Calculated properties

Task: estimate the rev-vdW-DF2//r2SCAN+rVV10 result for the removal of one surface atom as SiF4(g) on reconstructed, initially clean β-Si3N4(0001) slab with 3 F substituted for each of 2.7 N atoms per nm² (1.50 nm² cell) (remark: not checked against measurements; a rebuilt layer, which a real surface needn't reach; an upper bound; this coverage is unstable against its neighbours, or a lower structure was missed).
Answer: lowest removal energy found among the sites, with any ligands supplied by the surface 5.13 eV